Calculated properties

- SnGeO₄ (space group Cmmm): r2SCAN meta-GGA average second-order on-site IFC of Sn atoms 470 N/m, average second-order on-site IFC of Ge atoms 369 N/m, average second-order on-site IFC of O atoms 265 N/m
- La₂W₃O₁₂ (lanthanum(III) tungstate) (space group C2/c): HSE06 hybrid DFT optical dielectric constant 3.54, refraction index 1.88, optical birefringence 0.041, reflectance in the transparent region below the gap 0.094, electronic contribution to the polarizability 28.3 Å³ per formula unit
- BaCd₂ (space group Imma): r2SCAN meta-GGA transition temperature Tc calculated with μ* set to 0.10 0.68 K, transition temperature Tc calculated with μ* set to 0.16 0.20 K
- MnCrSb₂O₈ (space group Cmmm), at 300 kelvin: r2SCAN+U v_median of heat carriers along the axis of largest κ 3.4 km s⁻¹, median lifetime of phonons carrying heat along the best-conducting direction 8.1 ps